Computed values

V_O near the orthorhombic Hf0.5Zr0.5O2(100)/amorphous Al2O3 interface, 0.0 Å into the amorphous Al2O3 from interface 1, total charge +2, reaction: H in the O vacancy + H on a nearby anion → the vacancy + H2 by r²SCAN + harmonic transition-state theory (remark: one path at one site in one model; only H's modes are counted; no tunnelling; not checked against measurements) => kinetic isotope effect on the forward rate, hydrogen over deuterium (at 125 °C) 3.2, kinetic isotope effect on the forward rate, hydrogen over deuterium (at 400 °C) 2.2
Al3Sc (Pm-3m, #221), AuCu₃-type structure, shear strain on (111) in [-1-12], with all other stresses allowed to relax by PBEsol (remark: not checked against measurements; in r2SCAN an instability sets in before the peak) => engineering shear strain at the peak stress 31.5 %
tetragonal SrTiO3, point defect Mn_Ti, charge -2, spin 5/2, about Ci symmetry, nucleus: Ti with 6 O at 1.81 to 2.03 Å, 3.88 Å from the atom with the most spin, mean of 4 alike by HSE06 (remark: some of the distortion may be the host's own) => net spin on the atom (in its Voronoi cell) 0.032 electrons, net s spin on the atom (in its PAW sphere) 0.001 electrons, net p spin on the atom (in its PAW sphere) 0.001 electrons, net d spin on the atom (in its PAW sphere) 0.033 electrons
rutile SnO2 (P42/mnm, #136), point defect Ca_Sn, charge +1, spin 3/2, about Cs symmetry, nucleus: O with 2 Sn at 2.13 to 2.14 Å and 1 Ca at 2.32 Å, with the most spin, mean of 3 alike by r²SCAN on HSE06 geometries (remark: the ground state is unsure; in a test radical the isotropic part was over 25% off the all-electron value) => isotropic ¹⁷O hyperfine coupling a -28.6 MHz, axial ¹⁷O hyperfine coupling b (A∥ = a + 2b) -36.8 MHz
non-crystalline In-Ga oxide of metal composition In:Ga = 1:5, Ga atom (bonded to 4 O; 2.61 Å from the defect) at an O vacancy holding one H (charge -1; as H on metal; the missing O was bonded to 1 In and 2 Ga; nearest metals Ga at 1.7 Å, In at 1.8 Å, Ga at 2.2 Å, Ga at 3.2 Å and Ga at 3.3 Å) by r²SCAN (remark: such values missed their lab check; a learned potential made the glass; metals trap two of the electrons, and in HSE06 such forms are almost never as stable as charge +1; the sign means little, as η is near 1) => quadrupole coupling C_Q of ⁷¹Ga -11.0 MHz, field-gradient asymmetry η 0.94
bare Ag(111), ordered monolayer of the alkyne C20H38 (R-C≡CH → RCC* + ½ H2, R = octadecyl), 5.56 molecules per nm², 2 per cell by optB88-vdW on rev-vdW-DF2 geometries (remark: not checked against measurements; noisy by about 0.05 eV) => work function of the uncoated surface 4.77 eV
InSb, point defect Pb_In, at the chemical-potential limit giving the lowest formation energy, Δμ(Pb) = -0.07 eV, Δμ(In) = -0.41 eV (elemental references) by r²SCAN+rVV10 with HSE06 band edges + a hydrogenic model with r²SCAN's band mass (remark: an unsure finite-size correction; not checked against measurements) => formation energy with Fermi level at valence band top (charge 0) 0.59 eV
amorphous oxide with a metal composition of In:Ga:Zn = 1:2:1, O atom (bonded to 3 Ga; 3.51 Å from the defect) at interstitial H (charge -1; as a hydroxyl; nearest metals Zn at 2.5 Å, Zn at 2.5 Å, Ga at 2.6 Å, Ga at 2.6 Å and Ga at 2.9 Å) by r²SCAN (remark: not checked against measurements; a learned potential made the glass; metals trap two of the electrons, and in HSE06 such forms are almost never as stable as charge +1; includes a lasting rearrangement of the glass; without the cell's charged background, about 0.2 eV higher per unit of positive charge; with the core hole its sign may differ) => initial-state O 1s binding-energy shift (relative to its element's mean in the defect-free film) 0.34 eV, initial-state O 1s binding-energy shift (relative to the same atom without the defect) 0.48 eV
Ga2O3 in the amorphous phase, O atom (neighbours Ga at 1.83 Å (which has 4 O), Ga at 1.94 Å (5 O), Ga at 2.09 Å (5 O); 1.63 Å from the defect) at an O vacancy (charge +2; the missing O was bonded to 3 Ga; nearest metals Ga at 1.9 Å, Ga at 1.9 Å, Ga at 2.0 Å, Ga at 3.1 Å and Ga at 3.2 Å), broadening width 1 eV, energies corrected to reproduce the experimental peak in ZnO by LAK with a full core hole on r²SCAN geometries (remark: not checked against measurements; a learned potential made the glass) => peak cross-section of the O K-edge absorption (1st of 3 peaks) 1.57 Mb, peak cross-section of the O K-edge absorption (2nd of 3 peaks) 0.73 Mb, peak cross-section of the O K-edge absorption (3rd of 3 peaks) 0.41 Mb
the aqueous reaction Si(CH3)2(OSiH3)(CH2CH2CF3) + HF → SiF(CH3)2(CH2CH2CF3) + SiH3(OH), undissociated molecules at 1 mol/L in pure water, no explicit solvent by r²SCAN-D4/SMD//B3LYP-D4 (remark: checked against only a few measurements; the continuum hydrates HF too weakly) => Gibbs energy of reaction at 25 °C -35.8 kJ/mol
pristine Ru(0001), ordered monolayer of the thiol C6H6S (R-SH → RS* + ½ H2, R = phenyl), molecules packed at 3.97 per nm², 2 to a cell by optB88-vdW on rev-vdW-DF2 geometries (remark: this kind of calculation missed its lab check; such changes were mostly too negative; noisy by about 0.05 eV; a ring has leant over, and binds through its carbons) => change in work function on coating -1.83 eV
HfN (Fm-3m, #225), point defect Ge_N, rich limits from the elemental reference phases or the onset of spontaneous vacancy formation, neglecting secondary compound phases by optB86b-vdW on r²SCAN geometries (remark: not checked against measurements) => solution energy (Hf-rich, Ge from bulk Ge) 2.90 eV, solution energy (N-rich, Ge from bulk Ge) 4.55 eV
β-PbF2(111), reaction Pb(NMe2)* + F* + HNMe2(g) → Pb(NMe2)2* + HF(g) at a top Pb atom (originally bonded to 7 F), 1.35 nm² cell by HSE06-D3(BJ)//r²SCAN+rVV10 (remark: not checked against measurements; may include a rearrangement of the surface) => reaction energy of the ligand's uptake 1.21 eV
Si dangling bond (backed by two Si and one O) with added CH3 near the interface of SiO2 on Si0.75Ge0.25(001) strained to Si, 0.8 angstroms inside the Si0.75Ge0.25 from interface 2 by HISS (remark: one site in one model; the site was built around H, so may be tight; a lower structure may be missing; its depth differs with its charge; not checked against measurements) => binding energy (positive if bound) relative to a free CH3 radical (charge 0 before and after) 1.77 eV, binding energy (positive if bound) relative to a free CH3 radical (Fermi level at the VBM of Si0.75Ge0.25) 1.35 eV, binding energy (positive if bound) relative to a free CH3 radical (Fermi level at mid-gap of Si0.75Ge0.25) 1.77 eV, binding energy (positive if bound) relative to a free CH3 radical (Fermi level at the CBM of Si0.75Ge0.25) 1.77 eV
wurtzite AlN (P63mc), vacancy of Al next to interstitial H, charge -1, C1 but nearly Cs symmetry, local vibrational mode: the 3rd highest of 3, a bend or wag of H across its bond to N by r²SCAN => share of the mode's kinetic energy (on the defect's H) 0.79, share of the mode's kinetic energy (on an N 1.03 Å from the defect's H) 0.14, angle of the motion from the c axis (for the defect's H) 41 degrees
non-crystalline Ga-Zn oxide of metal composition Ga:Zn = 1:5, H atom (neighbours Zn at 1.65 Å (which has 2 O), Zn at 1.79 Å (3 O); nearest O at 2.67 and 2.68 Å) at an O vacancy holding one H (charge 0; as H on metal; the missing O was bonded to 1 Ga and 3 Zn; nearest metals Zn at 1.6 Å, Ga at 1.9 Å, Zn at 2.3 Å, Zn at 2.3 Å and Ga at 3.2 Å) by LAK on r²SCAN geometries (remark: a learned potential made the glass; it may ionize in a larger cell; this form is never the stable one in HSE06) => net s spin on the atom (in its PAW sphere) 0.052 electrons
Al2O3(1-102) (α phase, clean surface), etch step *Al + *OH + HF(g) → *Al-F + H2O(g) (HF turning OH into H2O; once the site has reacted with 1 HF), supercell cross-section 1.22 nm² by RPBE//r²SCAN+rVV10 (remark: not checked against measurements; a better way to the gas may need less) => desorption energy of the gaseous product 1.33 eV
Ni3Si (Pm-3m, #221), point defect Ag_i by RPBE on r²SCAN geometries (remark: not checked against measurements; it pushes an atom of Ni off its site) => solution energy (against bulk Ag) 4.58 eV
adsorbed H atom on Si-terminated tetragonal WSi2(112) in the presence of preadsorbed O (14.5 atoms nm⁻²), cell cross-section 1.24 nm^2 by RPBE//rev-vdW-DF2 (remark: the same calculation in rev-vdW-DF2 missed its lab check on clean surfaces; the surface itself rearranges; the layer rearranges into a lower form than its reference; may include a further rebuilding of the surface) => formation energy (against H2(g)) -0.37 eV, change in adsorption energy from the clean surface (positive if weaker) 0.16 eV
Al (Fm-3m, #225), vacancy-assisted beryllium migration, on the Al sublattice, in a pair with one Al vacancy by RPBE on r²SCAN geometries (remark: the same calculation in r2SCAN missed its lab check on differences between solutes) => activation energy of diffusion with equilibrium vacancies 1.04 eV, activation energy of diffusion at a fixed vacancy concentration 0.50 eV
fluorinated wurtzite ZnO (10-10) surface with an F coverage of 11.9 nm⁻², ligand transfer F* + AlCl(CH3)2 → Cl* + AlF(CH3)2, which hands Cl to a top Zn atom (originally bonded to 4 F and 1 O; already with 1 Cl in place of as many F), 1.34 nm^2 surface supercell by RPBE//r²SCAN+rVV10 (remark: r2SCAN+rVV10 missed its lab check on barriers; a higher saddle may lie on the way; a lower path may exist; a more strongly bound state lies off this path; the surface is metastable, as it has a lower form) => overall barrier (largest rise from any state to a later one, desorption included) 0.30 eV
aqueous cleavage of the Zn-O bond of Zn(OH)(H2O)2-OIn(OH)2(H2O) (a cluster model of an oxide of In, Ga, Zn or Sn, such as IGZO or ITO) by H2O2 (keeping its O-O bond), extra explicit waters: 3, etchant: 1 M, path: new group binds to the metal first by PBE0-D3(BJ)/SMD//B3LYP-D4 (remark: this method missed its lab check; includes the metal's uptake of water; the metal may hold too few waters; forms with a further bridge, which can be much lower, were left out) => Gibbs energy of the product complex relative to the separated reactants (25 °C) 7.6 kJ/mol
insertion reaction TaBr5 + GeH2 → Ta(GeH2Br)Br4 in the gas phase by PW6B95-D3(BJ)//ωB97X-D3(BJ) (remark: the same calculation in ωB97M-V missed its lab check on transition metals' reaction enthalpies; the bond is only partly broken in the product) => reaction enthalpy at 298 K -167.6 kJ/mol
gaseous InCp3, name: tris(cyclopentadienyl)indium by binary-encounter-Bethe (BEB) theory on G0W0 levels//ωB97X-D3(BJ) (remark: not checked against measurements) => electron energy at the peak of the ionization cross section 70 eV